DFT results

CaMgAg2Sb2 (Pm) / r2SCAN / electrons per atom (filled shells, Ag 4d) 9.8 / band centre from the Fermi level (filled shells, Ag 4d) -5.83 eV / electrons per atom (filled shells, Sb 5s) 1.8 / band centre from the Fermi level (filled shells, Sb 5s) -9.81 eV / electrons per atom (filled shells, Sb 5p) 4.5 / band centre from the Fermi level (filled shells, Sb 5p) -2.93 eV
Ba5V2O4S8 (Cmce) / r2SCAN / electrons per atom (filled shells, S 3p) 4.8 / band centre from the valence band top (filled shells, S 3p) -2.33 eV
C8H10N6O5 (P21) / r2SCAN+rVV10 / electrons per atom (filled shells, N 2p) 2.9 / band centre from the valence band top (filled shells, N 2p) -5.48 eV
NaUP3O11 (P21/c) / r2SCAN / electrons per atom (filled shells, O 2p) 4.8 / band centre from the valence band top (filled shells, O 2p) -2.71 eV